Task: estimate the r2SCAN meta-GGA result for Ca2ScPd4Ga3 (P-4m2).
Answer: plasma frequency 3.35 eV, square root of the mean-square Fermi velocity 3.96 ×10⁵ m/s, ρλ 18.7 ×10⁻¹⁶ Ω m², minimum unscreened plasma frequency 2.19 eV, maximum plasma energy ħω_p 3.79 eV and product of bulk resistivity and mean free path (ρ0λ) along the optimal axis 14.5 ×10⁻¹⁶ Ω m²

Q: What does r²SCAN+rVV10 give for Y6ZnBi2 (P-62m)?
A: The plasma frequency is 1.77 eV, the square root of the mean-square Fermi velocity is 3.07 ×10⁵ m/s, the ρλ is 51.2 ×10⁻¹⁶ Ω m², the minimum unscreened plasma frequency is 1.22 eV, the maximum plasma energy ħω_p is 2.53 eV and the product of bulk resistivity and mean free path (ρ0λ) along the optimal axis is 25.0 ×10⁻¹⁶ Ω m².

Task: estimate the r2SCAN meta-GGA result for SrLaNi2Sn4 (Amm2).
Answer: plasma frequency 4.07 eV, square root of the mean-square Fermi velocity 5.95 ×10⁵ m/s, ρλ 18.3 ×10⁻¹⁶ Ω m², minimum unscreened plasma frequency 3.13 eV, maximum plasma energy ħω_p 4.59 eV and product of bulk resistivity and mean free path (ρ0λ) along the optimal axis 14.0 ×10⁻¹⁶ Ω m²

Q: What does r2SCAN meta-GGA give for Ti5B2Te (I4/mcm)?
A: The plasma frequency is 2.42 eV, the square root of the mean-square Fermi velocity is 1.88 ×10⁵ m/s, the ρλ is 17.5 ×10⁻¹⁶ Ω m², the minimum unscreened plasma frequency is 2.37 eV, the maximum plasma energy ħω_p is 2.45 eV and the product of bulk resistivity and mean free path (ρ0λ) along the optimal axis is 17.1 ×10⁻¹⁶ Ω m².

Q: What does r2SCAN meta-GGA give for Sr2Ir4Ge3As (P-4m2)?
A: The plasma frequency is 3.55 eV, the square root of the mean-square Fermi velocity is 4.66 ×10⁵ m/s, the ρλ is 19.6 ×10⁻¹⁶ Ω m², the minimum unscreened plasma frequency is 1.73 eV, the maximum plasma energy ħω_p is 4.18 eV and the product of bulk resistivity and mean free path (ρ0λ) along the optimal axis is 14.6 ×10⁻¹⁶ Ω m².

Task: estimate the r2SCAN meta-GGA result for YPt2GeSi (P4/nmm).
Answer: plasma frequency 4.71 eV, square root of the mean-square Fermi velocity 5.31 ×10⁵ m/s, ρλ 12.8 ×10⁻¹⁶ Ω m², minimum unscreened plasma frequency 2.94 eV, maximum plasma energy ħω_p 5.38 eV and product of bulk resistivity and mean free path (ρ0λ) along the optimal axis 10.0 ×10⁻¹⁶ Ω m²

Q: What does r²SCAN+U give for Ca2Co2O5 (Pbcm)?
A: The plasma frequency is 1.40 eV, the square root of the mean-square Fermi velocity is 3.24 ×10⁵ m/s, the ρλ is 90.7 ×10⁻¹⁶ Ω m², the minimum unscreened plasma frequency is 1.20 eV, the maximum plasma energy ħω_p is 1.54 eV and the product of bulk resistivity and mean free path (ρ0λ) along the optimal axis is 86.4 ×10⁻¹⁶ Ω m².

Q: What does r2SCAN meta-GGA give for Ca2Pt3Al4Si (P-4m2)?
A: The plasma frequency is 5.26 eV, the square root of the mean-square Fermi velocity is 6.90 ×10⁵ m/s, the ρλ is 12.8 ×10⁻¹⁶ Ω m², the minimum unscreened plasma frequency is 3.09 eV, the maximum plasma energy ħω_p is 6.06 eV and the product of bulk resistivity and mean free path (ρ0λ) along the optimal axis is 9.66 ×10⁻¹⁶ Ω m².